[GGA-PBEsol] Sn3GeTe4 (space group No. 160), -1.2% [11-20] uniaxial strain: average volume per atom = 30 Å^3/atom
[PET-MAD-S 1.6 (machine-learned potential)] HfTi3Si8 (space group No. 21), -2.4% (001) biaxial strain: average volume per atom = 14 Å^3/atom